First-principles data

Crystal, System, Method, Remark, Segregation energy from the same sort of site in bulk Al3Sc (negative if bound) (most stable site) [eV]
interstitial N at the Σ3 (112)[1-10] symmetric tilt grain boundary in L12 Al3Sc, 0.61 solute atoms per nm², RPBE, not checked against measurements, -0.84